Relaxed structures from a DFT study of these cases:
- an O vacancy with added H near the interface of amorphous Al2O3 on amorphous SiO2
- an O vacancy near the interface of amorphous Al2O3 on amorphous SiO2

They can include metastable forms and reference structures, such as a clean host or a free molecule. Learned potentials proposed many of the starting structures, and made any amorphous part.

A periodic cell (Al52HO147Si35, charge +1), relaxed in r2SCAN:
235
Lattice="11 0 0 0 11 0 0 0 24.3453" pbc="T T T"
Al 2.404 8.383 0.036
Al 5.364 0.999 0.129
Al 2.514 2.909 0.141
O 2.89 6.335 0.197
Si 7.139 7.415 0.239
O 1.064 1.948 0.365
Si 8.92 5.154 0.414
O 4.208 8.691 0.352
O 4.088 2.163 0.514
Al 6.019 4.814 0.582
O 2.392 10.279 0.586
Al 0.893 0.206 0.731
Al 10.536 2.81 0.832
O 7.672 4.347 1.148
O 9.457 1.538 1.156
O 6.083 6.543 1.177
Al 9.863 7.756 1.22
O 8.104 8.308 1.241
Al 3.847 10.005 1.592
O 5.147 0.188 1.739
O 9.556 6.035 1.661
O 1.876 7.982 1.691
O 2.646 3.708 1.774
Al 2.398 6.301 1.931
O 5.455 4.11 2.081
Al 4.184 2.955 2.179
O 10.935 3.548 2.392
Al 8.518 1.267 2.539
O 0.637 10.859 2.486
O 10.524 8.536 2.588
Al 7.425 9.095 2.814
O 7.505 10.839 2.777
Al 5.452 6.777 2.909
Al 1.269 9.184 2.853
Al 7.148 4.109 2.996
Al 10.335 5.143 3.004
O 1.21 5.54 2.985
O 5.816 8.466 2.961
O 7.103 2.27 3.111
Al 1.525 3.685 3.206
O 3.707 6.434 3.179
O 3.077 9.871 3.167
Al 5.942 0.86 3.25
O 4.427 1.99 3.632
O 8.777 4.355 3.717
Al 0.333 0.862 3.895
O 9.625 1.371 3.933
O 1.655 1.999 3.921
O 6.387 5.614 3.932
O 8.399 8.408 4.088
O 10.161 6.284 4.326
Al 10.202 8.011 4.315
O 2.787 4.066 4.44
O 0.983 8.557 4.501
Al 3.869 10.299 4.662
O 5.556 10.848 4.694
Al 3.038 5.759 4.762
Al 3.174 2.343 4.987
Al 9.419 2.451 5.32
O 10.868 3.43 5.358
Al 9.144 5.218 5.357
O 0.261 10.892 5.441
O 3.018 0.541 5.606
O 3.554 8.832 5.62
O 4.411 5.718 5.826
Al 6.23 5.948 5.754
Al 7.887 8.237 5.79
O 8.008 6.412 6.022
Al 1.867 8.341 5.958
O 8.386 3.676 6.086
O 2.002 6.603 6.118
O 6.103 7.745 6.13
O 7.975 10.072 6.096
Al 6.5 0.052 6.23
O 9.849 8.377 6.185
Al 9.69 10.473 6.406
Al 1.607 0.16 6.565
O 9.54 1.298 6.654
O 6.549 1.67 6.7
O 3.535 2.967 6.696
O 10.299 5.529 6.756
Al 4.735 8.531 6.864
Al 10.986 3.969 6.995
O 6.108 4.612 7.051
Al 7.128 3.186 7.169
Al 4.341 4.562 7.266
O 5.654 9.978 7.295
O 1.67 9.528 7.353
Al 9.818 7 7.597
O 1.267 1.455 7.694
O 1.549 4.252 7.678
Al 1.837 5.971 7.826
Al 2.509 2.819 8.232
O 9.974 10.557 8.19
Al 10.496 1.338 8.267
O 3.537 5.882 8.346
O 10.151 3.132 8.364
O 0.473 7.018 8.457
O 8.678 8.202 8.481
O 3.991 8.74 8.509
O 8.761 5.776 8.779
O 7.41 3.334 8.984
O 4.26 3.628 8.989
Al 2.417 9.376 9.001
Al 5.659 9.548 9.01
Al 8.62 9.862 9.129
Al 9.027 4.124 9.3
Al 7.765 7.052 9.437
O 5.055 0.059 9.713
O 6.223 7.944 9.679
Al 5.846 3.671 9.818
O 1.919 2.731 9.929
O 2.449 10.847 9.976
Al 3.709 5.332 10.13
O 10.86 0.983 10.171
O 1.734 5.462 10.183
Al 0.674 6.901 10.232
O 1.897 8.224 10.315
O 5.619 5.287 10.428
Al 6.6 0.611 10.485
Al 1.624 1.242 10.81
O 9.281 9.891 10.765
O 9.799 4.109 10.879
O 8.335 1.265 10.962
O 5.938 2.381 11.078
O 4 6.863 11.136
Al 4.011 10.791 11.132
Si 9.754 0.326 11.193
O 7.777 6.73 11.16
O 10.316 7.259 11.196
H 8.367 2.184 11.285
Al 1.5 3.961 11.264
Al 5.857 6.955 11.265
Si 2.918 7.967 11.637
O 3.303 4.146 11.68
O 3.678 9.304 11.924
O 5.811 10.911 11.945
O 3.11 0.985 12.066
O 0.95 2.33 12.192
O 7.648 3.856 12.159
Si 9.053 7.069 12.162
Si 9.216 4.277 12.388
Si 6.399 2.966 12.599
O 0.863 4.913 12.616
O 10.209 0.56 12.709
O 1.952 7.346 12.752
O 6.028 7.759 12.819
O 9.234 5.726 13.053
O 8.6 8.245 13.161
Si 10.814 1.964 13.325
O 5.313 3.921 13.295
Si 3.69 4.041 13.276
O 9.724 3.126 13.37
Si 6.089 0.23 13.516
O 6.836 1.692 13.495
Si 1.598 5.966 13.572
Si 3.245 1.102 13.71
Si 7.104 8.405 13.828
O 3.145 2.689 14.004
O 3.043 5.311 14.039
O 6.921 10.02 14.12
O 4.652 0.479 14.195
O 2.12 0.211 14.428
O 0.633 6.401 14.763
O 0.15 1.715 14.865
O 7.072 7.726 15.284
Si 1.075 0.615 15.612
O 0.258 10.359 16.15
Si 10.964 6.517 16.218
O 9.778 5.435 16.448
O 10.332 7.993 16.442
O 1.87 1.307 16.803
Si 6.869 7.84 16.883
O 5.395 7.279 17.232
O 1.14 6.268 17.28
Si 10.684 9.335 17.27
O 7.081 9.419 17.326
O 8.145 1.188 17.61
O 7.798 6.731 17.603
O 1.715 3.73 17.659
Si 8.838 5.515 17.781
O 3.191 8.296 17.905
O 8.189 4.013 17.973
O 9.443 9.985 18.045
Si 1.885 2.209 18.13
Si 7.959 10.592 18.094
Si 1.866 5.222 18.255
O 3.425 5.668 18.267
Si 4.215 7.095 18.288
O 0.712 8.981 18.446
Si 8.006 2.517 18.607
O 3.311 1.997 18.868
O 9.77 6.052 18.999
Si 2.21 8.981 18.985
O 0.752 1.688 19.189
O 6.52 2.284 19.245
O 2.654 10.494 19.219
O 7.296 10.77 19.574
O 1.127 5.205 19.706
O 4.721 7.259 19.836
Si 3.339 0.761 19.922
O 9.057 2.413 19.862
O 4.84 0.39 20.248
Si 6.339 0.951 20.173
Si 10.689 5.711 20.29
O 2.34 8.107 20.343
Si 0.795 1.364 20.799
O 9.735 4.682 21.085
Si 3.672 7.516 21.055
O 2.376 1.171 21.185
Si 9.598 3.11 21.238
O 10.939 0.087 21.268
O 0.021 6.806 21.395
O 0.1 2.591 21.578
O 6.635 1.351 21.681
O 3.384 6.19 21.919
O 4.312 8.626 22.04
O 9.922 8.94 22.132
O 8.605 2.8 22.47
Si 10.097 10.484 22.533
Si 0.03 7.85 22.61
O 8.658 0.181 22.742
Si 7.73 1.492 22.843
O 1.535 8.351 22.916
O 2.502 4.063 23.246
Si 3.443 5.358 23.298
Si 5.064 9.145 23.338
O 5.127 10.718 23.372
O 6.481 8.365 23.499
O 4.973 4.904 23.605
O 8.017 6.226 23.881
O 10.842 10.505 23.951
O 10.516 7.333 24.058
O 6.899 1.72 24.21
O 10.033 4.184 24.218

A periodic cell (Al52HO147Si35, charge +1), relaxed in r2SCAN:
235
Lattice="11 0 0 0 11 0 0 0 24.3453" pbc="T T T"
Al 2.401 8.379 0.034
Al 5.355 1 0.105
Al 2.502 2.907 0.135
O 2.889 6.338 0.197
Si 7.137 7.421 0.24
O 1.056 1.944 0.377
Si 8.917 5.159 0.409
O 4.205 8.692 0.352
O 4.081 2.162 0.5
Al 6.021 4.823 0.575
O 2.387 10.28 0.589
Al 0.886 0.2 0.742
Al 10.526 2.806 0.836
O 7.67 4.349 1.145
O 9.45 1.533 1.168
O 6.079 6.551 1.181
Al 9.865 7.764 1.221
O 8.102 8.313 1.246
Al 3.839 10.003 1.588
O 5.138 0.19 1.723
O 9.55 6.044 1.655
O 1.883 7.983 1.697
O 2.65 3.711 1.771
Al 2.4 6.301 1.931
O 5.457 4.11 2.072
Al 4.188 2.955 2.155
O 10.924 3.545 2.397
Al 8.509 1.26 2.546
O 0.632 10.84 2.498
O 10.534 8.514 2.606
Al 7.422 9.083 2.823
O 7.492 10.831 2.785
Al 5.44 6.776 2.912
Al 1.274 9.171 2.871
Al 7.147 4.114 2.99
Al 10.334 5.153 2.989
O 1.203 5.536 2.964
O 5.807 8.467 2.983
O 7.095 2.268 3.119
Al 5.929 0.861 3.22
Al 1.521 3.684 3.188
O 3.697 6.419 3.195
O 3.087 9.857 3.172
O 4.42 2 3.618
O 8.777 4.375 3.696
Al 0.324 0.855 3.896
O 9.611 1.35 3.941
O 1.653 1.985 3.877
O 6.373 5.614 3.932
O 8.395 8.374 4.084
O 10.186 6.261 4.342
Al 10.209 7.992 4.33
O 2.733 4.055 4.478
O 0.996 8.561 4.532
Al 3.868 10.264 4.676
O 5.545 10.889 4.697
Al 3.026 5.747 4.787
Al 3.141 2.32 4.95
Al 9.139 5.185 5.342
Al 9.429 2.38 5.362
O 10.883 3.315 5.42
O 0.224 10.92 5.466
O 2.991 0.517 5.586
O 3.586 8.804 5.645
O 4.41 5.683 5.831
Al 6.22 5.953 5.754
Al 7.902 8.198 5.797
O 8.33 3.603 6.014
O 8.001 6.372 6.005
Al 1.892 8.32 5.988
O 7.965 10.062 6.051
Al 6.506 0 6.199
O 2.011 6.583 6.156
O 6.116 7.746 6.185
O 9.829 8.359 6.176
Al 9.68 10.432 6.425
Al 1.591 0.143 6.578
O 9.376 1.252 6.711
O 6.29 1.736 6.727
O 3.657 2.863 6.675
O 10.285 5.453 6.749
H 5.316 1.947 6.751
Al 4.748 8.544 6.936
Al 0.024 3.918 7.03
O 6.117 4.617 7.049
Al 7.17 3.255 7.222
Al 4.353 4.559 7.291
O 5.616 10.042 7.29
O 1.694 9.519 7.361
O 1.628 4.21 7.633
Al 9.829 6.916 7.623
O 1.257 1.457 7.682
Al 1.866 5.936 7.889
O 10.014 10.502 8.177
Al 10.485 1.294 8.329
Al 2.554 2.773 8.256
O 10.143 3.1 8.374
O 3.577 5.856 8.373
O 0.473 6.969 8.455
O 8.74 8.114 8.485
O 4.034 8.758 8.551
O 8.742 5.682 8.786
O 4.296 3.552 8.946
O 7.385 3.306 8.992
Al 2.469 9.399 9.014
Al 5.886 9.619 9.03
Al 8.668 9.779 9.15
Al 9.031 4.046 9.386
Al 7.784 6.997 9.444
O 6.246 7.903 9.648
O 5.189 0.128 9.718
O 1.926 2.732 9.931
Al 5.833 3.668 9.86
O 2.517 10.902 9.932
O 1.747 5.47 10.143
O 10.873 0.966 10.153
Al 3.709 5.372 10.183
Al 0.68 6.917 10.24
O 1.904 8.243 10.306
O 5.601 5.294 10.423
Al 6.651 0.747 10.611
Al 1.608 1.238 10.816
O 8.32 1.245 10.756
O 9.359 9.857 10.755
O 9.842 4.144 10.921
Si 9.641 0.377 11.132
O 5.929 2.439 11.145
Al 4.067 10.844 11.101
O 7.789 6.727 11.174
O 4.009 6.895 11.152
O 10.32 7.271 11.187
Al 1.49 3.96 11.267
Al 5.874 6.981 11.257
Si 2.932 8.013 11.635
O 3.312 4.169 11.672
O 3.698 9.352 11.879
O 5.816 10.956 11.985
O 3.116 0.998 12.058
O 0.927 2.338 12.184
O 7.623 4.002 12.231
Si 9.068 7.09 12.171
Si 9.212 4.303 12.416
Si 6.451 3.016 12.644
O 0.904 4.962 12.595
O 10.113 0.61 12.657
O 1.973 7.398 12.759
O 6.031 7.808 12.801
O 9.29 5.765 13.07
O 8.601 8.273 13.158
Si 10.757 1.966 13.296
O 5.309 3.918 13.338
Si 3.696 4.058 13.278
O 9.737 3.185 13.421
O 6.885 1.726 13.521
Si 6.106 0.281 13.553
Si 1.625 6.004 13.566
Si 3.246 1.129 13.702
Si 7.105 8.44 13.82
O 3.104 2.717 13.987
O 3.067 5.346 14.029
O 6.915 10.048 14.148
O 4.666 0.558 14.218
O 2.142 0.215 14.425
O 0.119 1.667 14.827
O 0.66 6.423 14.763
O 7.062 7.737 15.269
Si 1.067 0.605 15.584
O 0.283 10.33 16.135
Si 10.971 6.519 16.208
O 9.792 5.428 16.439
O 10.32 7.985 16.444
O 1.828 1.318 16.789
Si 6.872 7.842 16.867
O 5.398 7.283 17.23
O 1.141 6.278 17.282
Si 10.688 9.33 17.259
O 7.088 9.417 17.322
O 8.143 1.191 17.603
O 7.801 6.727 17.58
O 1.706 3.737 17.661
Si 8.843 5.515 17.764
O 3.196 8.305 17.91
O 8.192 4.014 17.964
O 9.452 9.998 18.032
Si 1.868 2.21 18.116
Si 7.965 10.594 18.083
Si 1.865 5.229 18.252
O 3.425 5.673 18.265
Si 4.217 7.098 18.283
O 0.707 8.97 18.445
Si 8.006 2.52 18.597
O 3.301 1.988 18.84
O 9.764 6.051 18.992
Si 2.203 8.979 18.984
O 0.746 1.696 19.194
O 6.521 2.289 19.241
O 2.634 10.493 19.235
O 7.3 10.772 19.565
O 1.129 5.216 19.706
O 4.722 7.255 19.835
Si 3.335 0.767 19.909
O 9.054 2.417 19.857
O 4.838 0.393 20.229
Si 6.338 0.95 20.159
Si 10.687 5.717 20.282
O 2.336 8.101 20.343
Si 0.8 1.371 20.8
Si 3.669 7.509 21.047
O 9.74 4.686 21.084
O 2.386 1.197 21.178
Si 9.592 3.116 21.231
O 10.967 0.082 21.285
O 0.009 6.814 21.39
O 0.087 2.585 21.587
O 6.628 1.341 21.673
O 3.378 6.186 21.916
O 4.306 8.614 22.042
O 9.914 8.947 22.139
O 8.586 2.819 22.461
Si 10.103 10.49 22.538
Si 0.021 7.854 22.607
O 8.671 0.203 22.736
Si 7.725 1.501 22.83
O 1.527 8.353 22.92
O 2.49 4.067 23.248
Si 3.436 5.359 23.295
Si 5.058 9.143 23.332
O 5.113 10.716 23.359
O 6.48 8.373 23.503
O 4.966 4.904 23.606
O 8.006 6.228 23.88
O 10.829 10.497 23.969
O 10.508 7.334 24.057
O 6.893 1.719 24.202
O 10.03 4.183 24.223

A periodic cell (Al52HO147Si35, charge +1), relaxed in r2SCAN:
235
Lattice="11 0 0 0 11 0 0 0 24.3453" pbc="T T T"
Al 2.403 8.382 0.044
Al 5.361 0.997 0.136
Al 2.509 2.905 0.148
O 2.885 6.334 0.204
Si 7.136 7.412 0.249
O 1.06 1.944 0.38
Si 8.913 5.15 0.42
O 4.207 8.689 0.368
O 4.084 2.159 0.523
Al 6.014 4.812 0.59
O 2.392 10.277 0.603
Al 0.893 0.202 0.747
Al 10.53 2.803 0.844
O 9.45 1.533 1.174
O 7.665 4.344 1.155
O 6.079 6.542 1.188
Al 9.86 7.758 1.229
O 8.099 8.305 1.254
Al 3.845 9.999 1.609
O 5.143 0.185 1.748
O 9.555 6.035 1.661
O 1.875 7.98 1.701
O 2.643 3.705 1.781
Al 2.394 6.298 1.937
O 5.45 4.107 2.09
Al 4.18 2.951 2.187
O 10.928 3.541 2.405
O 0.636 10.849 2.502
Al 8.511 1.261 2.555
O 10.525 8.526 2.604
Al 7.421 9.088 2.828
O 7.498 10.833 2.792
Al 5.445 6.774 2.918
Al 1.269 9.176 2.869
Al 7.14 4.108 3.005
Al 10.331 5.143 3.003
O 1.205 5.534 2.986
O 5.81 8.463 2.985
O 7.096 2.266 3.126
Al 1.521 3.677 3.208
O 3.7 6.429 3.188
O 3.083 9.857 3.189
Al 5.935 0.857 3.257
O 4.42 1.985 3.641
O 8.77 4.365 3.707
Al 0.328 0.853 3.909
O 1.653 1.986 3.92
O 6.375 5.616 3.947
O 9.616 1.351 3.95
O 8.394 8.394 4.098
O 10.16 6.272 4.333
Al 10.202 7.999 4.328
O 2.775 4.057 4.448
O 0.991 8.549 4.519
Al 3.874 10.286 4.684
O 5.558 10.856 4.715
Al 3.033 5.748 4.769
Al 3.158 2.333 4.991
Al 9.123 5.201 5.348
Al 9.421 2.407 5.355
O 10.871 3.369 5.394
O 0.252 10.88 5.457
O 3.012 0.529 5.622
O 3.578 8.831 5.669
O 4.404 5.7 5.831
Al 6.213 5.952 5.774
Al 7.887 8.218 5.802
O 7.992 6.395 6.02
Al 1.883 8.33 5.972
O 8.363 3.641 6.062
O 2.003 6.592 6.125
O 7.965 10.052 6.101
Al 6.518 0.057 6.234
O 6.104 7.754 6.206
O 9.84 8.361 6.192
Al 9.684 10.439 6.423
Al 1.597 0.148 6.579
O 9.506 1.258 6.686
O 3.514 2.949 6.704
O 10.284 5.499 6.738
O 6.506 1.651 6.801
Al 4.748 8.569 6.941
Al 10.959 3.943 7.021
O 6.102 4.605 7.056
Al 7.127 3.185 7.184
Al 4.335 4.545 7.272
O 5.653 10.041 7.349
O 1.696 9.514 7.373
Al 9.828 6.953 7.605
O 1.253 1.443 7.701
O 1.527 4.249 7.681
Al 1.837 5.958 7.833
Al 2.468 2.822 8.234
O 9.976 10.508 8.197
Al 10.481 1.301 8.306
O 10.137 3.095 8.383
O 3.536 5.868 8.355
O 0.476 7.002 8.451
O 8.714 8.126 8.504
O 4.063 8.807 8.602
H 4.793 0.605 8.747
O 8.785 5.691 8.795
O 7.39 3.329 8.983
O 4.262 3.595 8.978
Al 2.447 9.378 9.018
Al 5.908 9.515 9.048
Al 8.69 9.768 9.18
Al 9.025 4.041 9.378
Al 7.804 6.965 9.455
O 5.102 0.274 9.605
O 6.252 7.847 9.65
Al 5.844 3.69 9.806
O 1.903 2.745 9.932
O 2.529 10.905 9.915
O 10.891 0.934 10.153
Al 3.69 5.329 10.151
O 1.732 5.469 10.186
Al 0.672 6.904 10.23
O 1.893 8.24 10.316
O 5.6 5.281 10.431
Al 6.726 0.786 10.524
O 8.373 1.272 10.742
Al 1.583 1.258 10.808
O 9.34 9.856 10.79
O 9.848 4.133 10.921
Si 9.667 0.373 11.144
O 5.94 2.432 11.074
O 4 6.866 11.129
Al 3.989 10.845 11.104
O 7.794 6.698 11.182
O 10.321 7.264 11.193
Al 1.466 3.972 11.281
Al 5.867 6.921 11.258
Si 2.935 7.981 11.627
O 3.297 4.145 11.678
O 3.714 9.327 11.842
O 5.769 10.944 11.808
O 3.057 0.991 12.053
O 0.908 2.346 12.187
O 7.617 3.993 12.21
Si 9.074 7.059 12.176
Si 9.207 4.282 12.409
Si 6.443 2.999 12.583
O 0.902 4.95 12.637
O 10.128 0.595 12.671
O 1.996 7.39 12.776
O 6.015 7.744 12.798
O 9.294 5.738 13.076
O 8.595 8.236 13.163
Si 10.752 1.964 13.307
O 5.306 3.874 13.312
Si 3.692 4.041 13.273
Si 6.079 0.238 13.411
O 6.872 1.666 13.399
O 9.704 3.157 13.422
Si 1.639 5.998 13.587
Si 3.219 1.119 13.698
Si 7.092 8.399 13.798
O 3.108 2.7 13.998
O 3.085 5.331 14.038
O 6.891 10.021 14.008
O 4.654 0.503 14.1
O 2.14 0.206 14.45
O 0.127 1.678 14.835
O 0.684 6.434 14.786
O 7.036 7.765 15.272
Si 1.062 0.613 15.605
Si 10.982 6.528 16.225
O 0.268 10.347 16.154
O 9.804 5.433 16.448
O 10.327 7.993 16.453
O 1.831 1.329 16.8
Si 6.868 7.854 16.875
O 5.401 7.289 17.249
O 1.145 6.29 17.305
Si 10.685 9.335 17.278
O 7.088 9.431 17.322
O 8.149 1.198 17.613
O 7.81 6.738 17.567
O 1.714 3.748 17.67
Si 8.847 5.522 17.768
O 3.2 8.314 17.923
O 8.192 4.022 17.966
Si 1.871 2.222 18.129
O 9.447 9.995 18.052
Si 7.964 10.602 18.094
Si 1.868 5.236 18.272
O 3.427 5.683 18.288
Si 4.22 7.108 18.304
O 0.71 8.978 18.457
Si 8.007 2.529 18.606
O 3.303 1.996 18.853
O 9.761 6.059 19
Si 2.206 8.986 18.999
O 0.746 1.709 19.202
O 6.521 2.295 19.247
O 2.634 10.502 19.247
O 7.294 10.778 19.572
O 1.122 5.214 19.72
Si 3.333 0.776 19.923
O 9.054 2.429 19.865
O 4.726 7.269 19.853
O 4.836 0.401 20.24
Si 6.336 0.958 20.17
Si 10.681 5.724 20.293
O 2.337 8.105 20.354
Si 0.796 1.384 20.81
O 9.729 4.697 21.094
Si 3.669 7.515 21.066
O 2.382 1.207 21.189
Si 9.588 3.125 21.243
O 10.959 0.096 21.287
O 0.009 6.822 21.396
O 0.086 2.6 21.594
O 6.629 1.347 21.682
O 3.38 6.186 21.925
O 4.301 8.623 22.06
O 9.918 8.956 22.14
O 8.582 2.822 22.469
Si 10.103 10.498 22.544
Si 0.022 7.861 22.616
O 8.669 0.206 22.746
Si 7.723 1.504 22.843
O 1.53 8.355 22.928
O 2.496 4.061 23.255
Si 3.437 5.356 23.305
Si 5.061 9.143 23.351
O 5.125 10.715 23.382
O 6.478 8.363 23.51
O 4.967 4.901 23.615
O 8.01 6.223 23.889
O 10.838 10.505 23.968
O 10.506 7.342 24.062
O 6.893 1.724 24.213
O 10.027 4.176 24.229

A periodic cell (Al52HO147Si35, charge +3), relaxed in HSE06:
235
Lattice="11 0 0 0 11 0 0 0 24.3453" pbc="T T T"
Al 5.416 1.039 0.032
Al 2.079 8.88 0.004
Al 2.486 2.829 0.086
Si 7.056 7.426 0.242
O 3.915 8.945 0.237
O 0.956 1.99 0.335
O 3.05 6.125 0.308
O 4.096 2.125 0.444
Si 8.865 5.216 0.395
Al 5.986 4.806 0.581
O 2.096 10.539 0.768
Al 10.528 2.883 0.883
Al 0.434 0.396 1.028
Al 9.861 7.836 1.097
O 7.65 4.394 1.169
O 6.032 6.537 1.196
O 8.075 8.306 1.204
O 9.703 1.419 1.358
Al 3.686 10.231 1.52
O 9.544 6.102 1.616
O 1.804 8.101 1.597
O 5.137 0.222 1.671
O 2.641 3.528 1.76
Al 2.417 6.455 1.865
Al 4.201 2.865 2.117
O 5.439 4.072 2.088
O 10.912 3.56 2.479
O 10.505 8.569 2.517
Al 8.546 1.173 2.623
O 7.486 10.773 2.736
Al 7.46 9.03 2.798
Al 1.225 9.335 2.825
O 0.493 10.99 2.793
Al 7.136 4.064 2.947
Al 10.388 5.212 2.889
O 1.258 5.547 2.857
Al 5.452 6.768 2.909
O 7.112 2.225 3.006
Al 1.589 3.699 3.14
O 5.88 8.415 3.071
O 3.067 9.943 3.138
Al 5.957 0.829 3.165
O 3.703 6.505 3.182
O 4.419 1.942 3.63
O 8.732 4.36 3.719
O 1.641 2.062 3.977
O 6.361 5.59 3.967
O 8.445 8.296 4.06
O 9.367 1.151 4.172
Al 10.253 7.977 4.21
Al 0.185 1.078 4.253
O 10.204 6.242 4.281
O 0.996 8.571 4.442
O 2.819 4.074 4.465
Al 3.89 10.351 4.6
Al 3.112 5.758 4.699
O 5.595 10.849 4.659
Al 3.141 2.33 4.967
Al 9.171 5.131 5.243
O 3.67 8.838 5.549
O 3.018 0.531 5.625
O 0.203 10.767 5.605
Al 9.076 1.879 5.75
O 10.796 2.464 5.676
Al 6.2 5.896 5.741
Al 7.963 8.102 5.745
Al 1.98 8.283 5.818
O 4.395 5.784 5.902
O 1.953 6.545 5.891
Al 6.703 10.981 6.042
O 8.11 6.268 6.133
O 8.046 9.864 6.106
O 7.144 1.661 6.209
O 6.217 7.685 6.215
O 9.866 8.18 6.195
O 8.705 3.602 6.348
Al 1.628 0.021 6.564
O 10.523 5.307 6.552
Al 9.789 10.055 6.61
Al 4.877 8.62 6.773
O 3.485 2.939 6.869
O 6.055 4.465 6.904
Al 10.656 3.576 6.993
O 9.374 0.761 7.125
Al 7.174 3.175 7.107
Al 4.246 4.58 7.306
O 1.834 9.373 7.28
O 5.742 10.153 7.252
Al 1.433 5.724 7.395
Al 9.725 6.669 7.431
O 1.251 3.991 7.63
O 1.281 1.146 7.848
Al 2.218 2.65 8.173
O 3.073 5.736 8.214
Al 10.546 0.936 8.437
O 0.348 6.854 8.354
O 10.411 9.962 8.354
O 10.152 2.732 8.525
O 8.687 7.792 8.546
O 4.146 8.786 8.458
O 9.012 5.335 8.733
O 7.317 3.231 8.906
Al 2.495 9.306 8.929
Al 5.468 9.873 8.93
O 4.474 4.052 9.168
Al 9.027 3.686 9.403
Al 7.952 6.47 9.463
Al 9.671 8.904 9.517
O 5.207 0.382 9.739
Al 6.055 4.069 9.829
O 6.384 5.8 9.949
O 1.986 2.609 9.967
Al 3.364 5.248 9.973
O 6.331 8.758 10.028
O 2.541 10.755 9.966
Al 0.732 6.798 10.068
O 2.037 8.042 10.129
O 10.792 0.688 10.253
O 1.569 5.298 10.303
H 7.132 9.148 10.433
O 8.137 1.238 10.494
Al 6.435 1.239 10.746
O 8.913 9.863 10.742
Al 1.564 1.109 10.843
O 4.176 6.697 10.924
O 10.379 7.7 10.854
O 9.482 3.988 11.018
Si 9.371 0.377 11.084
O 7.957 7.126 11.083
Al 6.005 7.241 11.178
Al 4.033 10.814 11.166
O 6.094 2.946 11.258
Al 1.516 3.813 11.409
Si 3.065 7.818 11.46
O 3.887 9.151 11.638
O 3.308 4.143 11.729
O 5.688 0.249 12.012
O 2.988 0.839 12.147
O 0.786 2.22 12.146
Si 9.208 7.38 12.084
Si 9.207 4.442 12.535
O 2.052 7.236 12.548
O 9.696 0.758 12.602
O 0.921 4.803 12.735
O 9.615 5.991 12.75
O 7.596 4.423 12.782
O 6.148 7.888 12.77
Si 6.468 3.312 12.889
O 8.717 8.424 13.186
Si 10.586 1.96 13.281
Si 3.617 4.083 13.355
O 6.868 1.884 13.541
O 9.772 3.32 13.515
O 5.214 4.023 13.546
Si 6.078 0.444 13.601
Si 1.606 5.983 13.571
Si 3.18 1.115 13.79
Si 7.176 8.558 13.822
O 3.005 2.708 13.962
O 6.932 10.178 14.027
O 3.023 5.372 14.112
O 4.647 0.644 14.288
O 2.135 0.192 14.549
O 10.981 1.484 14.735
O 0.625 6.6 14.655
O 7.084 7.849 15.235
Si 0.964 0.562 15.626
Si 10.973 6.531 16.148
O 0.252 10.254 16.153
O 9.794 5.424 16.293
O 10.302 7.955 16.494
O 1.598 1.389 16.808
Si 6.892 7.864 16.854
O 1.191 6.203 17.121
O 5.416 7.334 17.21
Si 10.697 9.282 17.324
O 7.15 9.425 17.298
O 7.801 6.684 17.46
O 8.19 1.171 17.58
Si 8.847 5.476 17.634
O 1.674 3.725 17.766
O 8.198 3.979 17.817
O 3.244 8.342 17.951
O 9.486 9.975 18.104
Si 8.007 10.59 18.092
Si 1.796 2.188 18.182
Si 1.894 5.253 18.21
O 3.451 5.688 18.174
Si 4.247 7.107 18.279
Si 8.037 2.523 18.543
O 0.748 8.918 18.465
O 3.272 1.902 18.767
O 9.777 5.996 18.851
Si 2.232 8.949 19.049
O 6.568 2.288 19.21
O 0.747 1.632 19.304
O 2.608 10.457 19.392
O 7.313 10.768 19.545
O 1.166 5.387 19.653
O 9.101 2.505 19.782
O 4.749 7.18 19.832
Si 3.346 0.773 19.929
Si 6.366 0.955 20.13
O 4.863 0.429 20.198
Si 10.687 5.806 20.176
O 2.362 8.004 20.349
Si 0.861 1.393 20.927
O 9.829 4.758 21.034
Si 3.708 7.454 21.056
O 2.47 1.306 21.211
Si 9.609 3.196 21.168
O 10.878 7.006 21.203
O 0.187 0.097 21.61
O 6.701 1.29 21.646
O 0.054 2.609 21.603
O 3.432 6.185 21.991
O 4.308 8.656 21.958
O 9.797 9.051 22.189
O 8.52 2.976 22.344
Si 10.905 7.903 22.519
Si 10.139 10.524 22.715
Si 7.762 1.624 22.784
O 8.834 0.437 22.854
O 1.392 8.45 22.869
O 2.537 3.998 23.211
Si 3.498 5.281 23.329
Si 4.939 9.213 23.291
O 5.113 10.777 23.288
O 5.042 4.796 23.544
O 6.308 8.396 23.602
O 7.92 6.242 23.866
O 10.419 7.263 23.934
O 6.941 1.802 24.168
O 10.702 10.299 24.232
O 9.945 4.179 24.259
